Simulation summary

compound, system, functional, central atom–ligand distance d(Re–I) [angstrom], minimum I-Re-I angle [deg], largest iodine–rhenium–iodine bond angle [deg]
gaseous ReI4⁺, "triplet, cation of: rhenium tetraiodide", ωB97X-D3(BJ), 2.467, 109, 110